Si substituting for Ni at the metastable form of the coincidence interface of Si-terminated NiSi2(111) with N-terminated TiN(111) (antisite on the Ni sublattice at 1.9 Å from the interfacial plane, 0.88 nm² per antisite, 7:12 supercell matching, rotation 10.9°, in-plane strain in TiN of -2.8% and -2.8%) was studied in r2SCAN (remark: not checked against measurements; an idealized interface, with no sites tried inside the TiN; the clean interface may be only metastable; the antisite atom relaxes over 1 Å off that site), where its E<sub>seg</sub> relative to a substitutional site in bulk NiSi<sub>2</sub> (negative if bound) equals -0.73 eV. Within PBEsol, Sb substituting for Si at the Σ3 (111)[1-10] symmetric tilt boundary in fluorite NiSi<sub>2</sub> (0.88 nm² per solute atom) (remark: not checked against measurements) is found to have a segregation energy at the most stable site, relative to a substitutional site in bulk NiSi<sub>2</sub> (negative = favorable segregation) of -1.72 eV.